[WC] Y3Au2Ag3 (P-62m): average DOS within approximately ±0.2 eV of the Fermi level = 0.589 states/eV per atom
[HISS] InBiS2 (C2/m), (010) surface, 9.3 Å film: calculated bandgap = 0.5 eV
[PBEsol] MgF2 (Pbcn), Ag substituting for Mg, 1 in 8: energy of substitution = 8.1 eV
[r2SCAN] Ta6CrGa (Pm-3): average DOS within approximately ±0.4 eV of the Fermi level = 0.670 states/eV per atom, DOS spin polarization near EF = -18.71 %, arithmetic mean of the Voigt and Reuss shear moduli = 96.79 GPa, Hill-averaged Young's modulus = 248.2 GPa, elastic tensor component C11 = 356.7 GPa, elastic tensor component C12 = 106.4 GPa